Calculated properties

According to r2SCAN+D3(BJ), C$_{10}$H$_7$P$_3$ (No. 2) (remark: doubtful) has an electron effective mass of 1.02 electron masses.

At the PBEsol level, Ag2CdSiS2Se2 (C2) shows an electron effective mass of 0.12 electron masses.

At the PBEsol level, PbMn2Cl6 (P-31m) (+1% uniaxial strain along [0001]) shows an electron effective mass of 1.19 electron masses.

According to vdW-DF-C09, PbF$_4$ (No. 15) has an electron effective mass of 0.35 electron masses.

According to r2SCAN, Al$_2$Se$_3$S$_2$ (No. 8) has an electron effective mass of 0.66 electron masses.

According to PBEsol, Ga$_4$SiC$_4$ (No. 186) (under biaxial strain of +1.5% in the (0001) plane, other dimensions fixed) has an electron effective mass of 0.26 electron masses.

According to PBEsol, wolframite-type GaTaO$_4$ has an electron effective mass of 0.90 electron masses.

At the PBEsol level, Ba2ScBiO2Te3 (Cm) shows an electron effective mass of 0.67 electron masses.

At the rVV10 level, C$_8$H$_7$BrO$_2$ (No. 2) (biaxial ε$_∥$ = +1%, (001) plane) shows an electron effective mass of 6.06 electron masses.

According to PBEsol, PbPdSe$_2$O$_6$ (No. 15) (using the BaPdSe$_2$O$_6$ cell parameters) has an electron effective mass of 1.75 electron masses.

At the HISS level, rhombohedral Bi2Te3 (R-3m) (+0.8% uniaxial strain along [0001]) shows an electron effective mass of 0.13 electron masses. Experiment gives unstrained Bi2Te3 (tetradymite, R-3m) an electron mass of 0.58 m_e (density-of-states).

According to LDA, MgPtO$_3$ (No. 182) (remark: doubtful) has an electron effective mass of 1.26 electron masses.